Crystal & Symmetry & System & Theory & Remark & Result \\
\hline
Cl$_6$K$_2$S & No. 12 & - & r²SCAN & doubtful & hole conductivity effective mass (directional harmonic mean) 1.942 m0 \\
Co$_2$Cu$_3$NiSn$_6$ & No. 148 & - & SOGGA & - & density of electronic states g(E) within roughly 0.4 eV on either side of the Fermi level 0.554 states/eV per atom; mixing enthalpy with respect to P$\bar{3}$m1 NiCuSn$_2$ and P$\bar{3}$m1 CoCuSn$_2$ -0.328 meV/atom \\
CuMgPtTi & No. 216 & - & EAM (force field) & - & G$_{Hill}$ 27.31 GPa; Hill-averaged Young's modulus 76.36 GPa; c$_{11}$ 134.6 GPa; c$_{12}$ 120.2 GPa; c$_{44}$ 60.73 GPa; Hill-averaged Poisson ratio 0.398 \\
CdLa$_{10}$Mg & No. 139 & - & r²SCAN & - & density of electronic states g(E) within roughly 0.4 eV on either side of the Fermi level 1.349 states/eV per atom \\
Ag$_2$InSb & No. 166 & - & PET-OMat-S (machine-learned potential) & doubtful: it relaxed to a cell whose proportions differ from the given one's by over 8% & ΔE$_f$ 0.1 eV/atom \\
Ni$_3$Pt & No. 166 & shear strain of +3% between the [1$\bar{1}$00] and [0001] directions & HSE06 & doubtful: the cell isn't fully relaxed & density of electronic states g(E) within roughly 0.2 eV on either side of the Fermi level 0.304 states/eV per atom; spin polarization P close to the Fermi level -22.50 %; maximum site-projected spin moment 1.138 μ_B; E(ε) − E(0) 1.640 meV/atom; τ 2.255 GPa \\
InPd$_3$ & No. 221 & +2% uniaxial strain parallel to [001] & PBEsol & - & softest optical mode frequency at q = 0 (negative if unstable) 118.8 1/cm \\
AuF$_6$Nb & No. 225 & - & SevenNet-l3i5+D3(BJ) (machine-learned potential) & without LO-TO splitting & highest optical phonon frequency at Γ 650 1/cm \\
C$_3$NbSiW & No. 156 & - & PBEsol & without LO-TO splitting & highest optical phonon frequency at Γ 740 1/cm \\
Ba4MgTe5 & R-3m & - & HSE06 & - & computed band gap 2.1 eV \\
BaSn$_2$Te$_4$Tl$_2$ & No. 12 & - & r2SCAN+SOC & - & mean atomic volume 37 A^3/atom \\
PtSiSrZn$_2$ & No. 107 & - & PET-OMAD-S (machine-learned potential) & without LO-TO splitting & highest optical phonon frequency at Γ 345 1/cm \\